Ga2AgLiS4 in I-4, neutral Va_Ga (site 2 of 2), 32-atom cell by TASK => total magnetic moment per cell 3 μB, largest atomic spin magnetic moment 0.284 μB
high-temperature tetragonal NbPO5, Sn_Nb, 1 in 4 by DFT-PBEsol => total magnetic moment per cell 0.927 μB, largest atomic spin magnetic moment 0.309 μB